Na2In2SiS6 (Cc) by r2SCAN -> energy spacing of the two uppermost valence bands 0.00 eV
C15H15N3O5Zn (P-1) by r2SCAN+rVV10 -> Bader volume averaged over N sites 13.0 Å³, Bader volume averaged over H sites 5.8 Å³, Bader volume averaged over Zn sites 10.2 Å³, Bader volume averaged over C sites 9.0 Å³, Bader volume averaged over O sites 16.3 Å³
Ba4Cu (Cmce) by r2SCAN+rVV10 -> DOS at the Fermi level 0.81 per eV per atom
Ba3EuI8 (I4/mmm) by r2SCAN+SOC -> spin part of the magnetisation 0.15 T
LiAcPt2Si2 (P-3m1) by r2SCAN -> ΔH_f -1.00 eV atom⁻¹
Cr5P4 (I4/m) by r2SCAN -> shear modulus G 69.4 GPa, Young modulus 153 GPa, Poisson's coefficient ν 0.11, ρ 4.87 g cm⁻³, bulk modulus B 65.0 GPa, universal anisotropic index 0.47
Ba4GaSb4 (P42/nmc) by r2SCAN+rVV10 -> principal EFG component V_zz at the Ba site -3.69 ×10²¹ V/m², asymmetry parameter of the electric field gradient at Ba 0.72, abs(C_Q) for Ba 21.1 MHz, frequency of the uppermost Ba NQR line 11.4 MHz, principal EFG component V_zz at the Ga site 0.66 ×10²¹ V/m², asymmetry parameter of the electric field gradient at Ga 0.00
CmNi2Pt3 (P6/mmm) by r2SCAN -> average interband ε₂ between 800 and 2500 nm 50
Y4Ru2Rh (R-3m) by r2SCAN -> DOS at the Fermi level 0.62 per eV per atom
NpRh3Zn2 (P-3m1) by r2SCAN -> imaginary part of the interband dielectric function at 0.5 eV 55, imaginary part of the interband dielectric function at 0.75 eV 36, imaginary part of the interband dielectric function at 1 eV 36, imaginary part of the interband dielectric function at 1.25 eV 32, imaginary part of the interband dielectric function at 1.5 eV 24, imaginary part of the interband dielectric function at 2 eV 26
C15H12Br2O (Cc) by r2SCAN+rVV10 -> volume 11.1 Å³/atom
YNi4ZnGa2 (R-3m) by r2SCAN -> bare Drude plasma energy 4.82 eV, lowest principal unscreened plasma frequency 3.78 eV, lowest bulk plasmon energy 14.46 eV, LSPR quality factor −ε′/ε″ (λ = 633 nm) 0.54, opaque-surface solar absorptance α_sol 34 %, daylight transmission at 10 nm thickness 32 %